Within r²SCAN shifted to the HSE06 gap, ordered K$_{0.25}$Li$_{0.75}$BO$_2$ (space group R$\bar{3}$) is found to have a RI (long-wavelength limit) of 1.55, an optical permittivity ε$_{opt}$ of 2.41, a RI at 589 nm of 1.56, a long-wavelength birefringence of 0.002, a double refraction for 589 nm light of 0.002 and an Abbe value of 85. Within r²SCAN shifted to the HSE06 gap, PrNdO2Cl2 (space group P4mm) is found to have a RI (long-wavelength limit) of 1.99, an optical permittivity ε$_{opt}$ of 3.95, a RI at 589 nm of 2.02, a long-wavelength birefringence of 0.037, a double refraction for 589 nm light of 0.040 and an Abbe value of 43. CrO(PO$_4$) (space group Cc) was studied in r²SCAN+U shifted to the HSE06 gap, where its RI (long-wavelength limit) equals 1.87, its optical permittivity ε$_{opt}$ equals 3.51, its RI at 589 nm equals 1.93, its long-wavelength birefringence equals 0.072, its double refraction for 589 nm light equals 0.077 and its Abbe value equals 20. Within r²SCAN+U shifted to the HSE06 gap, MnTe2O5 (space group Pbcn) is found to have a RI (long-wavelength limit) of 2.07, an optical permittivity ε$_{opt}$ of 4.29, a RI at 589 nm of 2.15, a long-wavelength birefringence of 0.026, a double refraction for 589 nm light of 0.022 and an Abbe value of 18. Within r²SCAN+rVV10 shifted to the HSE06 gap, K$_3$USb$_2$Se$_6$ (space group C2/m) is found to have a RI (long-wavelength limit) of 2.84, an optical permittivity ε$_{opt}$ of 8.08, a RI at 589 nm of 2.80, a long-wavelength birefringence of 0.463, a double refraction for 589 nm light of 0.143 and a direct-transition absorption onset at α = 1 × 10⁴ cm⁻¹ of 1.35 eV. Within r²SCAN+U+rVV10 shifted to the HSE06 gap, CsFe$_2$PuCl$_8$ (space group C2) is found to have a RI (long-wavelength limit) of 1.69, an optical permittivity ε$_{opt}$ of 2.85, a RI at 589 nm of 1.71, a long-wavelength birefringence of 0.047, a double refraction for 589 nm light of 0.049 and an Abbe value of 34. Within r²SCAN+rVV10 shifted to the HSE06 gap, PNH$_2$F$_2$ (space group P2$_1$/c) is found to have a RI (long-wavelength limit) of 1.58, an optical permittivity ε$_{opt}$ of 2.51, a RI at 589 nm of 1.60, a long-wavelength birefringence of 0.082, a double refraction for 589 nm light of 0.093 and an Abbe value of 41. AgVO$_2$(SeO$_3$) (space group Pbcm) was studied in r²SCAN shifted to the HSE06 gap, where its RI (long-wavelength limit) equals 2.23, its optical permittivity ε$_{opt}$ equals 4.97, its RI at 589 nm equals 2.47, its long-wavelength birefringence equals 0.255, its double refraction for 589 nm light equals 0.584 and its direct-transition absorption onset at α = 1 × 10⁴ cm⁻¹ equals 1.88 eV. monoclinic sodium hexafluorovanadate(III) was studied in r²SCAN+U shifted to the HSE06 gap, where its RI (long-wavelength limit) equals 1.41, its optical permittivity ε$_{opt}$ equals 2.00, its RI at 589 nm equals 1.42, its long-wavelength birefringence equals 0.008, its double refraction for 589 nm light equals 0.008 and its Abbe value equals 77. brownmillerite-type dicalcium ferrite was studied in r²SCAN+U shifted to the HSE06 gap, where its RI (long-wavelength limit) equals 2.03, its optical permittivity ε$_{opt}$ equals 4.14, its RI at 589 nm equals 2.11, its long-wavelength birefringence equals 0.032, its double refraction for 589 nm light equals 0.035 and its Abbe value equals 18. C$_{12}$H$_{44}$Cl$_{12}$In$_2$N$_6$O$_4$ (space group P$\bar{1}$) was studied in r²SCAN+rVV10 shifted to the HSE06 gap, where its RI (long-wavelength limit) equals 1.65, its optical permittivity ε$_{opt}$ equals 2.71, its RI at 589 nm equals 1.67, its long-wavelength birefringence equals 0.014, its double refraction for 589 nm light equals 0.014 and its Abbe value equals 49. Within r²SCAN shifted to the HSE06 gap, BaAg2IrF8 (space group P2/m) is found to have a RI (long-wavelength limit) of 1.76, an optical permittivity ε$_{opt}$ of 3.08, a RI at 589 nm of 1.80, a long-wavelength birefringence of 0.111, a double refraction for 589 nm light of 0.353 and a direct-transition absorption onset at α = 1 × 10⁴ cm⁻¹ of 1.67 eV. RaGa2Br8 (space group C2/m) was studied in r²SCAN+rVV10 shifted to the HSE06 gap, where its RI (long-wavelength limit) equals 1.84, its optical permittivity ε$_{opt}$ equals 3.39, its RI at 589 nm equals 1.88, its long-wavelength birefringence equals 0.029, its double refraction for 589 nm light equals 0.031 and its Abbe value equals 28. Within r²SCAN+rVV10 shifted to the HSE06 gap, C$_4$H$_5$O$_3$F$_3$ (space group P$\bar{1}$) is found to have a RI (long-wavelength limit) of 1.49, an optical permittivity ε$_{opt}$ of 2.23, a RI at 589 nm of 1.50, a long-wavelength birefringence of 0.131, a double refraction for 589 nm light of 0.136 and an Abbe value of 80. Within r²SCAN shifted to the HSE06 gap, SnP$_4$O$_{11}$ (space group Cmce) is found to have a RI (long-wavelength limit) of 1.60, an optical permittivity ε$_{opt}$ of 2.57, a RI at 589 nm of 1.62, a long-wavelength birefringence of 0.027, a double refraction for 589 nm light of 0.028 and an Abbe value of 46. ordered RbZnAs$_{0.5}$P$_{0.5}$ (space group P$\bar{6}$m2) was studied in r²SCAN+rVV10 shifted to the HSE06 gap, where its RI (long-wavelength limit) equals 2.69, its optical permittivity ε$_{opt}$ equals 7.23, its RI at 589 nm equals 3.11, its long-wavelength birefringence equals 0.728, its double refraction for 589 nm light equals 1.115 and its direct-transition absorption onset at α = 1 × 10⁴ cm⁻¹ equals 1.24 eV. NpH$_2$Br$_6$ (space group Pnnm) was studied in r²SCAN+rVV10 shifted to the HSE06 gap, where its RI (long-wavelength limit) equals 1.95, its optical permittivity ε$_{opt}$ equals 3.80, its RI at 589 nm equals 2.02, its long-wavelength birefringence equals 0.222, its double refraction for 589 nm light equals 0.250 and its Abbe value equals 17. Within r²SCAN+rVV10 shifted to the HSE06 gap, C$_8$H$_{14}$N$_2$O$_5$ (space group Cc) is found to have a RI (long-wavelength limit) of 1.58, an optical permittivity ε$_{opt}$ of 2.51, a RI at 589 nm of 1.60, a long-wavelength birefringence of 0.034, a double refraction for 589 nm light of 0.036 and an Abbe value of 61. CeZr7O16 (space group P1) was studied in r²SCAN shifted to the HSE06 gap, where its RI (long-wavelength limit) equals 2.11, its optical permittivity ε$_{opt}$ equals 4.47, its RI at 589 nm equals 2.16, its long-wavelength birefringence equals 0.075, its double refraction for 589 nm light equals 0.081 and its Abbe value equals 33. Within r²SCAN shifted to the HSE06 gap, berthierite (FeSb$_2$S$_4$) is found to have a RI (long-wavelength limit) of 3.10, an optical permittivity ε$_{opt}$ of 9.63, a RI at 589 nm of 3.54, a long-wavelength birefringence of 0.322, a double refraction for 589 nm light of 0.383 and a direct-transition absorption onset at α = 1 × 10⁴ cm⁻¹ of 1.85 eV. Within r²SCAN+rVV10 shifted to the HSE06 gap, K$_3$Na$_3$MgBr$_8$ (space group R$\bar{3}$m) is found to have a RI (long-wavelength limit) of 1.65, an optical permittivity ε$_{opt}$ of 2.73, a RI at 589 nm of 1.68, a long-wavelength birefringence of 0.006, a double refraction for 589 nm light of 0.006 and an Abbe value of 38. Within r²SCAN shifted to the HSE06 gap with spin–orbit coupling, Pb$_2$PoI$_2$ (space group R$\bar{3}$m) is found to have a RI (long-wavelength limit) of 3.79, an optical permittivity ε$_{opt}$ of 14.3, a RI at 589 nm of 4.30, a long-wavelength birefringence of 0.500, a double refraction for 589 nm light of 1.104 and a direct-transition absorption onset at α = 1 × 10⁴ cm⁻¹ of 0.66 eV. Within r²SCAN shifted to the HSE06 gap, ZrGeF$_6$ (space group Fm$\bar{3}$m) is found to have a RI (long-wavelength limit) of 1.52, an optical permittivity ε$_{opt}$ of 2.31, a RI at 589 nm of 1.54, an Abbe value of 39, a direct-transition absorption onset at α = 1 × 10⁴ cm⁻¹ of 5.90 eV and a calculated absorption onset energy minus bandgap of 0.04 eV. C$_4$H$_{12}$Co$_2$N$_2$O$_8$P$_2$ (space group P$\bar{1}$) was studied in r²SCAN+U+rVV10 shifted to the HSE06 gap, where its RI (long-wavelength limit) equals 1.64, its optical permittivity ε$_{opt}$ equals 2.70, its RI at 589 nm equals 1.66, its long-wavelength birefringence equals 0.022, its double refraction for 589 nm light equals 0.023 and its Abbe value equals 61.